First-principles data

| compound | symmetry | theory | remark | ΔHf [eV atom⁻¹] |
|---|---|---|---|---|
| Sb4Te4SeS | #10 | r2SCAN | doubtful: it includes the strain energy of another functional's geometry | -0.19 |
| InGa3N4 | #25 | HSE06 | doubtful: it includes the strain energy of another functional's geometry | -0.40 |
| NbNiGe | #129 | LAK | - | -0.45 |
| TaWMoC3 | #146 | HSE06 | - | -0.21 |
| BeMg3SeTe3 | #8 | PBEsol | - | -0.75 |
| Ba2Ta2Se2OF2 | #139 | LDA | - | -2.33 |
| InAl5As6 | #156 | PET-OMat-S (machine-learned potential) | - | -0.42 |
| PdAuNi2Sn8 | I4/mmm | TM | - | -0.28 |